r²SCAN+rVV10 run on rock-salt PbSe in Fm-3m, H on Se's site finished: nearest-neighbor H-Pb distance (charge state +1) = 2.23 Å, displacement of H from the lattice site in charge state +1 = 1.04 Å